Computed values

Li₂ZnGeO₄ (lithium zinc orthogermanate) (space group Pc)
functional: r²SCAN
Pugh's ratio B/G: 2.00
P-wave velocity V_P: 6.03 km s⁻¹
sound velocity v_T (shear mode): 3.30 km s⁻¹
average sound speed v_avg: 3.68 km s⁻¹
θ_D: 496 K
glass limit of κ_lat: 1.4 W/m-K

Sc₆ZrS₈ (space group Fm-3m)
functional: r²SCAN
ratio of absorption cross-section to particle volume for a small sphere suspended in water at wavelengths of 400 to 700 nm: 34 μm²/μm³
ratio of absorption cross-section to particle volume for a small sphere suspended in water at wavelengths of 700 to 1350 nm: 12 μm²/μm³

Tl₃Y₂ScS₆ (space group C2/m)
functional: r2SCAN+rVV10
occupied S 3p band centre relative to the VBM: -2.71 eV

Li4PuO5 (space group I4/m)
functional: r²SCAN
magnitude of m_s(Pu) with SOC: 1.73 μB

C3H8N10O (space group P-1)
functional: r2SCAN+rVV10 shifted to the HSE06 gap
n_∞: 1.70
electronic contribution to the dielectric constant: 2.90
optical constant n at 589 nm: 1.73
double refraction at long wavelengths: 0.309
optical birefringence at 589 nm: 0.330
Abbe no.: 39

BiSb3Te6 (space group R3m)
functional: r2SCAN+rVV10
tellurium 5s occupation number per atom: 1.9
occupied Te 5s band centre relative to the VBM: -11.25 eV
tellurium 5p occupation number per atom: 4.3
occupied Te 5p band centre relative to the VBM: -2.74 eV

RbCdSnBr₅ (space group C2/c)
functional: r2SCAN+rVV10
E_f: -1.16 eV per atom

KCoPO₄·H₂O (space group Pc)
functional: r2SCAN+U
mean net atomic charge of K from Bader analysis: 0.88 e
mean net atomic charge of Co from Bader analysis: 1.46 e
mean net atomic charge of H from Bader analysis: 0.63 e
mean net atomic charge of P from Bader analysis: 3.85 e
mean net atomic charge of O from Bader analysis: -1.49 e

Sr₂Rh₃PdGa₄ (space group P-4m2)
functional: r²SCAN
mean net atomic charge of Sr from Bader analysis: 1.40 e
mean net atomic charge of Rh from Bader analysis: -1.01 e
mean net atomic charge of Pd from Bader analysis: -0.70 e
mean net atomic charge of Ga from Bader analysis: 0.23 e

Rb2SrPuO6 (space group Fm-3m)
functional: r2SCAN shifted to the HSE06 gap
n_∞: 2.00
electronic contribution to the dielectric constant: 3.98
optical constant n at 589 nm: 2.09
threshold energy for direct absorption of 1 per micrometer: 3.60 eV
theoretical blueshift of the absorption onset from the bandgap: 1.07 eV
threshold energy for direct absorption of 10 per micrometer: 3.65 eV

ilmenite NaBiO3 (space group R-3)
functional: r2SCAN + spin-orbit coupling
VB spin splitting: 0.00 meV
linear spin-splitting coefficient for holes: 0.00 eV Å
SOC-induced conduction-band spin splitting: 0.00 meV
SOC-induced spin-splitting parameter α (conduction band): 0.00 eV Å

RbKMgH4 (space group Cmcm)
functional: r²SCAN
theoretical E_g: 3.89 eV

Ca₄IrZn (space group C2/c)
functional: r²SCAN
ratio of absorption cross-section to particle volume for a small sphere suspended in water at wavelengths of 400 to 700 nm: 37 μm²/μm³
ratio of absorption cross-section to particle volume for a small sphere suspended in water at wavelengths of 700 to 1350 nm: 6.2 μm²/μm³

Ba2Pd6SiAs (space group R-3m)
functional: r²SCAN
Ba 5d partial density of states at the Fermi level per eV per Ba atom: 0.33
Pd 4d partial density of states at the Fermi level per eV per Pd atom: 0.26
Si 3p partial density of states at the Fermi level per eV per Si atom: 0.86
As 4s partial density of states at the Fermi level per eV per As atom: 0.078
As 4p partial density of states at the Fermi level per eV per As atom: 0.24

Rb₂ZnSnBr₆ (space group R-3)
functional: r2SCAN+rVV10
rubidium 4p occupation number per atom: 6.0
occupied Rb 4p band centre relative to the VBM: -10.42 eV
zinc 3d occupation number per atom: 10
occupied Zn 3d band centre relative to the VBM: -6.70 eV
tin 5s occupation number per atom: 1.9
occupied Sn 5s band centre relative to the VBM: -5.20 eV

LuPtSi (space group Pnma)
functional: r²SCAN
imaginary part of the interband dielectric function at 0.5 eV: 33
imaginary part of the interband dielectric function at 0.75 eV: 22
imaginary part of the interband dielectric function at 1 eV: 19
imaginary part of the interband dielectric function at 1.25 eV: 16
imaginary part of the interband dielectric function at 1.5 eV: 20
imaginary part of the interband dielectric function at 2 eV: 14

Na₂CaI₂Br₂ (space group C2/m)
functional: r2SCAN shifted to the HSE06 gap + spin-orbit coupling
n_b(589 nm): 1.83
index of refraction at 12° to the a-axis for a wavelength of 589 nm: 1.83
refractive index (589 nm, 36° from c): 1.90

TiNb₅C₅ (space group C2/m)
functional: r²SCAN
elastic stiffness C11: 527 GPa
elastic stiffness C12: 120 GPa
elastic stiffness C13: 178 GPa
elastic stiffness C22: 562 GPa
elastic stiffness C23: 116 GPa
elastic stiffness C33: 505 GPa

BaSiAs₂ (space group C2/c)
functional: r2SCAN+rVV10
m_e* at 3° from the ab-plane normal: 0.84 m0
effective mass of electrons in the plane perpendicular to that direction: 0.31 m0

TiV₂Cl₆ (space group C2/m)
functional: r2SCAN+U+rVV10 shifted to the HSE06 gap
index of refraction at 27° to the a-axis for a wavelength of 589 nm: 1.87
refractive index (589 nm, 42° from c): 1.98
n_b(589 nm): 2.02

Ba3Ce2ThBi6 (space group C2/m)
functional: r2SCAN+rVV10
NN Ce–Bi separation: 3.23 angstrom
NN Th–Bi separation: 3.25 angstrom
NN Ba–Bi separation: 3.55 angstrom

Sc2Rh5SiB2 (space group P4/mbm)
functional: r²SCAN
ρλ figure of merit along the worst transport axis: 120 ×10⁻¹⁶ Ω m²

PbPdSi(P₂O₇)₂ (space group P2₁/m)
functional: r2SCAN shifted to the HSE06 gap
refractive index (589 nm, 11° from c): 1.72
n_b(589 nm): 1.81
index of refraction at 23° to the a-axis for a wavelength of 589 nm: 1.81

LaPtAu (space group Pmma)
functional: r²SCAN
plasma frequency: 3.29 eV
√⟨v_F²⟩: 4.95 ×10⁵ m/s
λ × ρ_0: 23.6 ×10⁻¹⁶ Ω m²
plasma frequency along the direction where it is lowest: 3.22 eV
Drude plasma energy (maximum over directions): 3.40 eV
ρλ along the most favorable axis: 22.2 ×10⁻¹⁶ Ω m²

PaHSeBr (space group R3m)
functional: r2SCAN+rVV10
magnitude of m_s(Pa) with SOC: 0.68 μB
net spin moment with SOC: 0.94 μB per formula unit

LiSrBi (space group Pnma)
functional: r2SCAN shifted to the HSE06 gap + spin-orbit coupling
n_∞: 3.25
electronic contribution to the dielectric constant: 10.6
optical constant n at 589 nm: 3.82
double refraction at long wavelengths: 0.060
optical birefringence at 589 nm: 0.298
threshold energy for direct absorption of 1 per micrometer: 0.99 eV

HfFeSi₂ (space group Pnma)
functional: r²SCAN
electronic density of states N(E_F) with SO coupling: 0.19 per eV per atom
E_coh with spin-orbit coupling: 5.52 eV per atom

C₆H₇ClO₃ (space group Pnma)
functional: r2SCAN+rVV10
chlorine 3p occupation number per atom: 5.7
occupied Cl 3p band centre relative to the VBM: -0.87 eV

ErNi₄P₂ (space group P4₂/mnm)
functional: r²SCAN
plasma frequency: 2.71 eV
√⟨v_F²⟩: 2.26 ×10⁵ m/s
λ × ρ_0: 16.9 ×10⁻¹⁶ Ω m²
plasma frequency along the direction where it is lowest: 2.48 eV
Drude plasma energy (maximum over directions): 3.12 eV
ρλ along the most favorable axis: 13.1 ×10⁻¹⁶ Ω m²

CsSrAsCl₆ (space group P312)
functional: r2SCAN+rVV10
occupied Cl 3p band centre relative to the VBM: -1.71 eV

Mg₈PtGe₂ (space group C2/m)
functional: r²SCAN
average Bader volume of Mg: 7.8 Å3
average Bader volume of Pt: 58.6 Å3
average Bader volume of Ge: 47.2 Å3

Ba2RhGa3 (space group P63/mmc)
functional: r²SCAN
spectral reflectance R(λ) at 450 nm: 44 %
spectral reflectance R(λ) at 550 nm: 42 %
spectral reflectance R(λ) at 633 nm: 48 %
spectral reflectance R(λ) at 650 nm: 48 %